{"compound": "MnTa2O6", "space_group": "P4_2/mnm", "method": "HSE06", "maximum phonon frequency ω_max at Γ (HSE06, no NAC) [cm-1]": 897, "HSE06 integrated intensity of the strongest infrared band [km/mol per formula unit]": 3975, "total IR intensity per unit volume (HSE06) [km/mol per Å³]": 128.56, "HSE06 IR intensity ratio I_max/ΣI [%]": 29}
{"compound": "AlSbSe3", "space_group": "Cmc2_1", "method": "HSE06+D3", "maximum phonon frequency ω_max at Γ (HSE06, no NAC) [cm-1]": 422, "Raman scattering efficiency of the strongest peak above 50 cm⁻¹ (HSE06) [10⁻⁹ per cm and steradian]": 5292.4, "integrated intensity of the strongest Raman mode normalized to the total spectral area, calculated with HSE06 [%]": 27, "total Raman scattering efficiency above 50 cm⁻¹ (HSE06, LO modes excluded) [10⁻⁹ per cm and steradian]": 19860.4, "frequency of the highest-intensity Raman-active mode at the HSE06 level [cm-1]": 202}
{"compound": "InGa2Te3", "space_group": "C2/m", "method": "HSE06+D3", "remark": "relaxed again to an a axis 7% shorter than its try's", "maximum phonon frequency ω_max at Γ (HSE06, no NAC) [cm-1]": 273, "HSE06 IR intensity ratio I_max/ΣI [%]": 18, "HSE06 integrated intensity of the strongest infrared band [km/mol per formula unit]": 122, "total IR intensity per unit volume (HSE06) [km/mol per Å³]": 3.70}
{"compound": "MgAlCrS4", "space_group": "Imma", "method": "HSE06", "maximum phonon frequency ω_max at Γ (HSE06, no NAC) [cm-1]": 411, "HSE06 integrated intensity of the strongest infrared band [km/mol per formula unit]": 749, "total IR intensity per unit volume (HSE06) [km/mol per Å³]": 25.04, "HSE06 IR intensity ratio I_max/ΣI [%]": 23, "HSE06 frequency of the most intense IR mode [cm-1]": 340}
{"compound": "mcbirneyite (Cu3V2O8)", "method": "HSE06", "remark": "relaxed again to a b axis 7% longer than its try's", "maximum phonon frequency ω_max at Γ (HSE06, no NAC) [cm-1]": 941, "Raman scattering efficiency of the strongest peak above 50 cm⁻¹ (HSE06) [10⁻⁹ per cm and steradian]": 339.0, "total Raman scattering efficiency above 50 cm⁻¹ (HSE06, LO modes excluded) [10⁻⁹ per cm and steradian]": 887.0, "integrated intensity of the strongest Raman mode normalized to the total spectral area, calculated with HSE06 [%]": 38, "frequency of the highest-intensity Raman-active mode at the HSE06 level [cm-1]": 941}
{"compound": "Ca3IrO6", "space_group": "R-3", "method": "HSE06", "maximum phonon frequency ω_max at Γ (HSE06, no NAC) [cm-1]": 759, "HSE06 integrated intensity of the strongest infrared band [km/mol per formula unit]": 2693, "total IR intensity per unit volume (HSE06) [km/mol per Å³]": 69.50, "HSE06 IR intensity ratio I_max/ΣI [%]": 28}
{"compound": "CuGaGeS4", "space_group": "I-4", "method": "HSE06", "maximum phonon frequency ω_max at Γ (HSE06, no NAC) [cm-1]": 394, "HSE06 integrated intensity of the strongest infrared band [km/mol per formula unit]": 665, "total IR intensity per unit volume (HSE06) [km/mol per Å³]": 12.88, "HSE06 IR intensity ratio I_max/ΣI [%]": 36, "HSE06 frequency of the most intense IR mode [cm-1]": 348}
{"compound": "ilmenite-type MnGeO3", "method": "HSE06", "maximum phonon frequency ω_max at Γ (HSE06, no NAC) [cm-1]": 712, "Raman scattering efficiency of the strongest peak above 50 cm⁻¹ (HSE06) [10⁻⁹ per cm and steradian]": 172.0, "total Raman scattering efficiency above 50 cm⁻¹ (HSE06, LO modes excluded) [10⁻⁹ per cm and steradian]": 261.0, "integrated intensity of the strongest Raman mode normalized to the total spectral area, calculated with HSE06 [%]": 66, "frequency of the highest-intensity Raman-active mode at the HSE06 level [cm-1]": 712}